According to r2SCAN+rVV10, the 193Ir Mössbauer resonance in tetragonal BaCaIr2Si2 (P4mm) has an isomer shift against Ir metal (Ir) of 0.02 mm/s, a quadrupole splitting (Ir) of 1.57 mm/s, a field gradient Vzz (Ir) of 10.0 ×10²¹ V/m² and a field gradient's asymmetry (Ir) of 0.32.
At the DFT (r2SCAN) level, hexagonal strontium sulfate (SrSO4) (P6422) (T/K = 600) shows a lattice thermal conductivity (c) of 2.5 W/(m K).